{"compound": "Al2 Mn1 Tl1", "space_group": "I4/mmm", "method": "PBEsol", "remark": "not the ground state", "net magnetic moment [μB/atom]": 0.56}